Calculated properties

PBEsol gives AlGa3Sc2N6(010) surface [Cmmm, #65] (slab thickness = 6.4 Å) a surface energy σ of 0.93 J/m2.
r2SCAN+D3(BJ)-ATM gives Ga2ZnMgSr(100) surface [I-4m2, #119] (slab thickness = 6.5 Å) an E_vac − EF of 3.58 eV.
v2-sregTM predicts that ZnRh2 [I4/mmm, #139] has an electronic DOS in a window of about ±0.2 eV centered on the Fermi energy of 1.232 states/eV per atom and a mean carrier speed at the Fermi energy of 2.918 10⁵ m/s.
PBEsol gives Au3Pd4Ta2 [C2/m, #12] a θD from the mean sound velocity of 300.0 K.